LaY5As6 (space group C2/m), (010) surface, 6.2 Å film by r2SCAN => D(E) averaged from about 0.2 eV below to about 0.2 eV above EF 0.400 states/eV per atom
CuRh3(100) slab (space group I4/mmm), 3.7 Å thick film by HSE03 => D(E) averaged from about 0.2 eV below to about 0.2 eV above EF 1.108 states/eV per atom
In2Pd, (111) film, thickness of about 7 Å, with substitution of the outermost In by Cd by PBEsol (remark: doubtful) => D(E) averaged from about 0.2 eV below to about 0.2 eV above EF 0.466 states/eV per atom
Ti2NiAl (space group I4/mmm), (100) surface, 4.1 Å film by PBEsol => D(E) averaged from about 0.2 eV below to about 0.2 eV above EF 1.060 states/eV per atom
Cu2Pt3 (space group R-3m) by HSE06 => D(E) averaged from about 0.2 eV below to about 0.2 eV above EF 0.491 states/eV per atom
Ga3Mn2(100) slab (space group P4/m), 9.0 Å thick film by PBEsol => D(E) averaged from about 0.2 eV below to about 0.2 eV above EF 0.565 states/eV per atom, spin polarization near EF -8.38 %, maximum site-projected spin moment 2.980 Bohr magnetons
calcium ruthenium trioxide(11-20) slab (space group R-3c), 11.0 Å thick film by PBEsol => D(E) averaged from about 0.2 eV below to about 0.2 eV above EF 0.625 states/eV per atom, spin polarization near EF -4.40 %, maximum site-projected spin moment 0.720 Bohr magnetons
Sc2SbSe (space group P-6m2) by mBEEF => D(E) averaged from about 0.2 eV below to about 0.2 eV above EF 0.437 states/eV per atom, mean magnitude of the group velocity on the Fermi surface 4.406 10⁵ m/s
RhLaBa2O6 (space group Fm-3m) by r2SCAN => D(E) averaged from about 0.2 eV below to about 0.2 eV above EF 0.385 states/eV per atom, spin polarization near EF -100 %, maximum site-projected spin moment 1.060 Bohr magnetons
IrRu(11-20) slab (space group P-6m2), 6.8 Å thick film by HSE12s => D(E) averaged from about 0.2 eV below to about 0.2 eV above EF 0.960 states/eV per atom
Ba3Sr, (001) film, about 14 Å thick ({110} on the underlying cubic axes), with Ca for the outermost Ba by r2SCAN => D(E) averaged from about 0.2 eV below to about 0.2 eV above EF 1.322 states/eV per atom
SnIn2Rh2(100) slab (space group P4/mbm), 7.1 Å thick film by HISS+SOC => D(E) averaged from about 0.2 eV below to about 0.2 eV above EF 0.447 states/eV per atom
GaCo4Mn3(100) slab (space group I4/mmm), 9.9 Å thick film by r2SCAN => D(E) averaged from about 0.2 eV below to about 0.2 eV above EF 0.761 states/eV per atom, spin polarization near EF 17.08 %, maximum site-projected spin moment 3.606 Bohr magnetons
AlTaB (space group Cmcm) by r2SCAN => D(E) averaged from about 0.2 eV below to about 0.2 eV above EF 0.313 states/eV per atom
Al4PtIr3(110) slab (space group P4/mmm), 10.3 Å thick film by HISS => D(E) averaged from about 0.2 eV below to about 0.2 eV above EF 0.353 states/eV per atom
Sc3AsTe2(010) slab (space group C2/c), 12.0 Å thick film by r2SCAN => D(E) averaged from about 0.2 eV below to about 0.2 eV above EF 0.684 states/eV per atom
CoMn(10-10) slab (space group P-3m1), 4.2 Å thick film by r2SCAN => D(E) averaged from about 0.2 eV below to about 0.2 eV above EF 0.740 states/eV per atom, spin polarization near EF -55.65 %, maximum site-projected spin moment 3.872 Bohr magnetons
SnRh6Mg5(010) slab (space group Cmmm), 6.6 Å thick film by PBEsol (remark: doubtful) => D(E) averaged from about 0.2 eV below to about 0.2 eV above EF 0.761 states/eV per atom
Cr2WTiN2(110) slab (space group P4mm), 8.3 Å thick film by OFR2 => D(E) averaged from about 0.2 eV below to about 0.2 eV above EF 0.438 states/eV per atom
CoSc2SiGe(010) slab (space group C2/m), 3.9 Å thick film by r2SCAN+rVV10 => D(E) averaged from about 0.2 eV below to about 0.2 eV above EF 0.827 states/eV per atom
GaInPd2(11-20) slab (space group P6_3/mmc), 8.3 Å thick film by WC => D(E) averaged from about 0.2 eV below to about 0.2 eV above EF 0.414 states/eV per atom
Al7Ag3(110) slab (space group C2/m), 5.8 Å thick film by vdW-DF-C09 (remark: doubtful) => D(E) averaged from about 0.2 eV below to about 0.2 eV above EF 0.331 states/eV per atom
RhRu4Sc5(110) slab (space group P4/mmm), 9.0 Å thick film by r2SCAN+SOC => D(E) averaged from about 0.2 eV below to about 0.2 eV above EF 0.792 states/eV per atom
Sn2Zn2Y (space group Cmcm) by r2SCAN (remark: doubtful) => D(E) averaged from about 0.2 eV below to about 0.2 eV above EF 0.214 states/eV per atom